Simulation summary

Cd5SeS4 (space group R3m, rhombohedral) by derived from a search for surface states (r2SCAN) -> surface-to-bulk band gap ratio (semilocal DFT) 100 %